Simulation summary

Bi₂CrS₄ (P6₃/mmc, hexagonal)
functional: r2SCAN+rVV10
remark: the magnetic order is undecided
net magnetic moment: 0.0 μB/atom

SrCoP (I4₁md, tetragonal)
functional: r2SCAN
net magnetic moment: 0.0 μB/atom

CuCoO2 (P42/mmc)
functional: r2SCAN+U
net magnetic moment: 0.0 μB/atom

CuAgBi (P3, trigonal)
functional: r2SCAN+rVV10
net magnetic moment: 0.0 μB/atom

ScAlNb₂Te₆ (R-3m, rhombohedral)
functional: r2SCAN+rVV10
net magnetic moment: 0.0 μB/atom

CoTiW₂S₆ (Pbcm, orthorhombic)
functional: r2SCAN+rVV10
net magnetic moment: 0.0 μB/atom

MnCoSi₃ (P-4c2, tetragonal)
functional: r2SCAN
net magnetic moment: 0.0 μB/atom

Nb₄MoAs₄ (I4/m, tetragonal)
functional: PBEsol
net magnetic moment: 0.0 μB/atom

YMo₅ (F-43m, cubic)
functional: r2SCAN
net magnetic moment: 0.0 μB/atom

LiMnMoO₄F (C2/c, monoclinic)
functional: r2SCAN
net magnetic moment: 0.0 μB/atom

Cr5B2 (Cmmm)
functional: r2SCAN
net magnetic moment: 0.0 μB/atom

La5P3Te (Cmcm)
functional: HSE06
net magnetic moment: 0.1 μB/atom

FeAl2O4 (I41/amd)
functional: r2SCAN+U+rVV10
net magnetic moment: 0.0 μB/atom

MnRhBi₃ (Cmmm, orthorhombic)
functional: r2SCAN+rVV10
net magnetic moment: 0.0 μB/atom

LaThC (R3m, rhombohedral)
functional: r2SCAN+rVV10
net magnetic moment: 0.2 μB/atom

WAl₂As₄ (P1, triclinic)
functional: r2SCAN+rVV10
net magnetic moment: 0.0 μB/atom

CuTiS₂ (R3m, rhombohedral)
functional: r2SCAN+rVV10
net magnetic moment: 0.0 μB/atom

Pr4Mn8GeSi3C4 (Pmm2)
functional: r2SCAN
remark: 4f moments left out
net magnetic moment: 0.0 μB/atom

V₁₆Zn₃Sn₅ (P4/mmm, tetragonal)
functional: r2SCAN
net magnetic moment: 0.0 μB/atom

ZnGaN₂ (R3m, rhombohedral)
functional: r2SCAN
net magnetic moment: 0.0 μB/atom

TiTcO4 (P21212)
functional: r2SCAN+U
net magnetic moment: 0.0 μB/atom

Cr₂Ge (P4/nmm, tetragonal)
functional: r2SCAN
net magnetic moment: 0.0 μB/atom

Mg₃Fe₁₃V₈O₃₂ (C2/m, monoclinic)
functional: r2SCAN
net magnetic moment: 0.0 μB/atom

Ru₃As₂ (P6₃/mmc, hexagonal)
functional: r2SCAN+rVV10
net magnetic moment: 0.0 μB/atom